Compound, Space group, System, Theory, Result
trigonal Y3Cl7, P3m1, -, the Bethe-Salpeter equation (on r2SCAN's bands), "lowest singlet exciton binding energy from the Bethe–Salpeter equation 1.376 eV; energy of the first bright exciton relative to the lowest singlet exciton 0.000 meV; total oscillator strength density of the lowest-lying bright exciton 0.17 per nm³; f_osc (first bright exciton, optimal polarization) 0.3 per nm³; energy of the lowest singlet exciton relative to the lowest triplet 540.8 meV"
hexagonal HgKr3, P63/mmc, -, the Bethe-Salpeter equation (on r2SCAN's bands), lowest singlet exciton binding energy from the Bethe–Salpeter equation 1.655 eV; energy of the first bright exciton relative to the lowest singlet exciton 0.000 meV; energy of the lowest singlet exciton relative to the lowest triplet 1480.4 meV
trigonal Sn2K3O3Br, P-3m1, gap: G0W0, the Bethe-Salpeter equation (on r2SCAN's bands), "lowest singlet exciton binding energy from the Bethe–Salpeter equation 0.442 eV; energy of the first bright exciton relative to the lowest singlet 0.000 meV; total oscillator strength density of the lowest-lying bright exciton 3.10 per nm³; f_osc (first bright exciton, optimal polarization) 4.6 per nm³; energy of the lowest singlet exciton relative to the lowest triplet 439.8 meV"
hexagonal HgXe3, P63/mmc, -, the Bethe-Salpeter equation (on r2SCAN's bands), lowest singlet exciton binding energy from the Bethe–Salpeter equation 1.421 eV; energy of the first bright exciton relative to the lowest singlet exciton 0.000 meV; total oscillator strength density of the lowest-lying bright exciton 7.03 per nm³; energy of the lowest singlet exciton relative to the lowest triplet 1453.5 meV
hexagonal potassium tetrasilicate, P63/m, gap: G0W0, the Bethe-Salpeter equation (on r2SCAN's bands), lowest singlet exciton binding energy from the Bethe–Salpeter equation 0.899 eV; splitting between the lowest singlet and the first non-dark singlet 270 meV; energy of the lowest singlet exciton relative to the lowest triplet 103.8 meV
tetragonal Cu2SrO2, I41/amd, -, the Bethe-Salpeter equation (on r2SCAN's bands), lowest singlet exciton binding energy from the Bethe–Salpeter equation 0.266 eV
trigonal TiLi2Cl6, P-31m, gap: G0W0, the Bethe-Salpeter equation (on r2SCAN's bands), "lowest singlet exciton binding energy from the Bethe–Salpeter equation 1.206 eV; energy of the first bright exciton relative to the lowest singlet 288 meV; total oscillator strength density of the lowest-lying bright exciton 0.35 per nm³; f_osc (first bright exciton, optimal polarization) 1.1 per nm³; energy of the lowest singlet exciton relative to the lowest triplet 132.5 meV"
hexagonal thallium(I) arsenate, P63, -, the Bethe-Salpeter equation (on r2SCAN's bands), lowest singlet exciton binding energy from the Bethe–Salpeter equation 0.344 eV; splitting between the lowest singlet and the first non-dark singlet 160 meV